Calculations on surface-bound MoO(NH₂)Cl₂ on (001)-oriented, Mo/N-terminated beta-phase Mo₂N with rev-vdW-DF2 yield a net adsorbate charge (Bader partitioning of the electron density) of -1.25 e, a ΔΦ_ads at an area of 1.08 nm² per adsorbate of -0.02 eV and a highest-frequency harmonic mode of the adsorbate of 3433 cm⁻¹.